DFT results

* AlSb [F-43m], interstitial Pd: DD-RSH-CAM (remark: this charge state isn't settled) distance from the Pd atom to its nearest neighbour, Al (charge +1) 2.54 Å